| Crystal | Symmetry | Method | Result |
|---|---|---|---|
| C$_{6}$H$_{18}$ClN$_{3}$O$_{7}$S | P31c | HSE06 hybrid DFT | computed minimum direct band gap 6.76 eV; computed E$_{g}$ (with SOC) 6.70 eV |
| MoCoZn$_{2}$ | P4mm | r²SCAN + spin-orbit coupling | m$_{orb}$(Co) for M ∥ c 0.062 μB; orbital magnetic moment of cobalt with spins along the a axis 0.061 μB |
| Hg$_{5}$At$_{2}$ | C2/m | r²SCAN+rVV10 | computed minimum direct band gap 0.68 eV; computed E$_{g}$ (with SOC) 0.24 eV; computed minimum vertical band gap in the presence of SOC 0.44 eV |
| Hf$_{3}$ZrPd$_{2}$ | P4mm | r2SCAN meta-GGA | orbital-resolved DOS at E$_{F}$ for Hf 5d (eV⁻¹ per Hf atom) 0.59; orbital-resolved DOS at E$_{F}$ for Zr 4d (eV⁻¹ per Zr atom) 0.66; orbital-resolved DOS at E$_{F}$ for Pd 4d (eV⁻¹ per Pd atom) 0.21 |